{"formula": "4H-silicon carbide", "sg": "No. 186", "case": "(N_i + O_i) complex, 4H polytype, charge -1, Cs symmetry", "xc": "PBEsol at r²SCAN's lattice", "bond length N-C (at the defect) [Å]": 1.415, "bond length O-C (at the defect) [Å]": 1.420}
{"formula": "bare Mo(110)", "case": "N atom (in C10H24MoN3; bonded to C and Mo, and to 2 Mo of the surface; one of 2 alike) of reacted Mo(NtBu)2(NMe2)2 (split into C10H24MoN3 (on Mo) and C2H6N (on Mo)), coverage 0.65 per nm²", "xc": "r²SCAN+rVV10", "remark": "other products may be lower", "bond length N-C [Å]": 1.50, "bond length N-Mo [Å]": 1.99, "shortest bond length N-Mo (to the surface) [Å]": 2.08, "longest bond length N-Mo (to the surface) [Å]": 2.40, "height above the adsorbate-free surface's top heavy atom [Å]": 1.9}
{"formula": "(2×2) phase of fcc-site O on Ir(111) at 1/4 ML coverage", "case": "N atom (bonded to 2 C and Hf, and to Ir of the surface; one of 2 alike) of intact adsorbed Hf(NMe2)4, coverage 0.98 per nm²", "xc": "r²SCAN+rVV10", "bond length N-C [Å]": 1.48, "bond length N-Hf [Å]": 2.38, "bond length N-Ir (to the surface) [Å]": 2.18, "height above the adsorbate-free surface's top heavy atom [Å]": 1.1}
{"formula": "amorphous Al2O3 with 7.2 OH per nm²", "case": "N atom (in C6H19AlN3; bonded to 2 C and Al, and to Al of the surface) of reacted Al(NMe2)3 (turned into C6H19AlN3 (with H from the slab, on Al and O)), coverage 0.90 per nm²", "xc": "r²SCAN+rVV10", "remark": "one small patch, and a learned potential made the glass; the surface is metastable, as it has a lower form; other products may be lower", "bond length N-C [Å]": 1.47, "bond length N-Al [Å]": 1.90, "bond length N-Al (to the surface) [Å]": 2.10, "height above the adsorbate-free surface's top heavy atom [Å]": 0.1}
{"formula": "clean Si(100)-p(2×2) surface with asymmetric dimers", "case": "N atom (in C8H24N4Ta; bonded to 2 C and Ta, and to Si of the surface) of reacted Ta(NMe2)5 (split into C6H18N3Ta (on Si) and 2 × C2H6N (on Si)), coverage 0.85 per nm²", "xc": "r²SCAN+rVV10", "remark": "other products may be lower", "bond length N-C [Å]": 1.48, "bond length N-Ta [Å]": 2.70, "bond length N-Si (to the surface) [Å]": 1.86, "height above the adsorbate-free surface's top heavy atom [Å]": 1.3}
{"formula": "hydroxylated monoclinic HfO2(-111) surface (2.3 terminal OH/nm², 2.3 bridging OH/nm²)", "case": "N atom (bonded to 2 C and Zr; accepting an H bond from O; one of 2 alike) of intact adsorbed ZrCp(NMe2)3, coverage 0.76 per nm²", "xc": "r²SCAN+rVV10", "bond length N-C [Å]": 1.45, "bond length N-Zr [Å]": 2.06, "hydrogen-bond length from H to its acceptor (accepted from O) [Å]": 2.28, "height above the adsorbate-free surface's top heavy atom [Å]": 1.9}
{"formula": "cubic C (carbon)", "sg": "No. 227", "case": "N_i defect, charge +1, C2 but nearly C2v symmetry", "xc": "DFT (r2SCAN)", "bond length N-C (the shortest at the defect) [Å]": 1.254, "net spin moment [μB]": 0}
{"formula": "bare m-ZrO2(-111) surface", "case": "N atom (in C2H6N; bonded to 2 C, and to 2 Zr of the surface) of the adsorbed product of the step SiMe3(NMe2) → SiMe3* + NMe2*, coverage 0.75 per nm²", "xc": "r²SCAN+rVV10", "remark": "the product may have lower forms", "bond length N-C [Å]": 1.47, "shortest bond length N-Zr (to the surface) [Å]": 2.28, "longest bond length N-Zr (to the surface) [Å]": 2.57, "height above the adsorbate-free surface's top heavy atom [Å]": 0.7}
{"formula": "α-cristobalite SiO2 (101) with silanol number αOH = 4.9 nm⁻² (single silanols)", "case": "N atom (in C9H16HfN2; bonded to 2 C and Hf; accepting an H bond from O) of the adsorbed product of the step O-Hf(C5H5)(NMe2)2* + H → O-Hf(C5H5)(NMe2)(NMeCH2)* + H2 (earlier: HfCp(NMe2)3 binds at O-H and loses NMe2 as HNMe2), coverage 0.61 per nm²", "xc": "r²SCAN+rVV10", "remark": "the product may have lower forms", "bond length N-C [Å]": 1.46, "bond length N-Hf [Å]": 2.10, "hydrogen-bond length from H to its acceptor (accepted from O) [Å]": 1.65, "height above the adsorbate-free surface's top heavy atom [Å]": 2.0}
{"formula": "bare (111)-oriented rhodium surface", "case": "N atom (bonded to 2 C and Si, and to Rh of the surface; one of 2 alike) of intact adsorbed SiH(NMe2)3, coverage 1.01 per nm²", "xc": "r²SCAN+rVV10", "remark": "partly dissociated, with a bond stretched by over 18%; at best metastable, as a reacted form is lower", "bond length N-C [Å]": 1.47, "bond length N-Si [Å]": 2.02, "bond length N-Rh (to the surface) [Å]": 2.11, "height above the adsorbate-free surface's top heavy atom [Å]": 2.2}
{"formula": "bare β-Si3N4 (0001) surface", "case": "N atom (bonded to 2 C and Hf) of intact adsorbed Hf(NMe2)4, coverage 0.67 per nm²", "xc": "r²SCAN+rVV10", "remark": "the surface is metastable, as it has a lower form; partly dissociated, with a bond stretched by over 18%", "bond length N-C [Å]": 1.45, "bond length N-Hf [Å]": 2.11, "height above the adsorbate-free surface's top heavy atom [Å]": 3.2}